Computed values

When a neutral Mo vacancy (next to 5 S and 1 Te) in a sheet of Mo4S5Se2Te (36-atom cell) is calculated with HISS (remark: doubtful), the calculated widest gap near the Fermi level is 0.776 eV, the calculated gap between filled and empty levels is 0.776 eV and the net spin moment of the cell is 0.000 μB.